DFT results

Q: What does r2SCAN+rVV10 give for the band of the wag of NH2 bonded to Hf and Si (the higher in wavenumber of 2 such; one mode per cell) at the reacting site after the step N-H* + HfCl4 → N-HfCl3* + HCl on α-cristobalite SiO2(101) with 4.9 NH2 per nm² (1.6 nm² cell) (remark: not checked against measurements; one of several forms of this termination; the product may have lower forms)?
A: The infrared intensity (per cell, field normal to the surface) is 36 km/mol.

Q: What does r2SCAN with a full core hole give for an O atom (of a hydroxyl; neighbours Ga at 2.03 Å (which has 5 O), In at 2.26 Å (6 O), Zn at 2.38 Å (5 O); H at 0.968 Å; 0.97 Å from the defect) at interstitial H (charge +1; as a hydroxyl; nearest metals Ga at 2.5 Å, Zn at 2.7 Å, Zn at 2.7 Å, In at 2.8 Å and Zn at 2.8 Å) in amorphous InGaZnO4 (cooled at 3 K/ps) (remark: such values missed their lab check; a learned potential made the glass)?
A: The shift of the onset of the O K-edge absorption (relative to the same atom without the defect) is 1.12 eV and the shift of the centroid of the O K-edge absorption (relative to the same atom without the defect) is 0.45 eV.